crystal & case & method & remark & BE(Cl 2p3/2) + Φ(adsorbate-free surface) − BE(Cl 2p3/2, Cl bonded to Si in Si2Cl6 gas) [eV] & Cl 2p3/2 BE shift, initial-state part (adsorbate-free surface WF added, reference: Cl bonded to Si in gas-phase Si2Cl6) [eV] & electronic relaxation part of the work-function-corrected chlorine 2p3/2 XPS shift vs. Cl attached to Si in Si2Cl6 vapour (Φ of the adsorbate-free surface added) [eV] \\
\hline
bare cubic TaN(100), distorted & Cl atom (bonded to Si, and to Ta of the surface; Cl-Si 2.50 Å, Cl-surface Ta 2.52 Å; one of 3 alike) of intact adsorbed Si2Cl6, coverage 0.65 per nm² & r2SCAN ΔSCF on r2SCAN+rVV10 geometries & not checked against measurements; the thin slab distorts; the surface is metastable, as it has a lower form; partly dissociated, with a bond stretched by over 18%; the slab is probably too thin, so it may be 0.4 eV off & -4.12 & -1.58 & -2.54 \\